First-principles data

Crystal, Space group, System, Theory, Remark, Result, lab value
AgReO4 scheelite, -, -, mBJ, doubtful, reciprocal of the direction-averaged inverse hole effective mass 5.091 mₑ, -
TlAlTe2, I4/mcm, -, r²SCAN, -, reciprocal of the direction-averaged inverse hole effective mass 0.538 mₑ, -
Y3In3AlGaN8, Cm, -, LDA, doubtful, reciprocal of the direction-averaged inverse hole effective mass 0.897 mₑ, -
YAlO3, C2/m, -, WC, doubtful, reciprocal of the direction-averaged inverse hole effective mass 1.349 mₑ, -
CdZn5S6, P3m1, at p = 1 GPa, GGA-PBEsol, -, reciprocal of the direction-averaged inverse hole effective mass 0.544 mₑ, -
InGaZnO4, R3m, -2% uniaxial deformation along [11-20], PBE+D3(BJ), -, reciprocal of the direction-averaged inverse hole effective mass 1.086 mₑ, -
TiSiC2, P63mc, biaxially strained by -2% in the (0001) plane, GGA-PBEsol, -, reciprocal of the direction-averaged inverse hole effective mass 0.394 mₑ; strain energy per atom 10.20 meV atom⁻¹; mean in-plane stress σ_∥ (positive = tensile) -7.232 GPa, -
Mn2P2O7, P21/c, -1.6% biaxial strain in the (001) plane, LDA, not the ground state, reciprocal of the direction-averaged inverse hole effective mass 1.710 mₑ; largest atomic spin magnetic moment 4.455 μB; strain energy per atom 3.331 meV atom⁻¹; mean in-plane stress σ_∥ (positive = tensile) -2.872 GPa, -
Ag2Li2Cl3Br, Pmm2, -, PBE+D3, -, reciprocal of the direction-averaged inverse hole effective mass 0.995 mₑ, -
8H-ZnS, P63mc, +0.8% biaxial strain in the (0001) plane, LDA, -, reciprocal of the direction-averaged inverse hole effective mass 0.389 mₑ, "unstrained ZnS (wurtzite, P63mc): hole mass = 0.6 m_e"
Al4Se3S, P3m1, on the lattice of Ga4Se3S, LDA, -, reciprocal of the direction-averaged inverse hole effective mass 0.405 mₑ, -
Bi2ScSbSe2Te4, -, "atomically thin sheet, +6% in-plane biaxial strain", GGA-PBE, -, "reciprocal of the direction-averaged inverse hole effective mass 1.022 mₑ; strain energy per atom 43.30 meV atom⁻¹; average in-plane stress σ_2D (+ tensile, − compressive) 3.198 N/m", -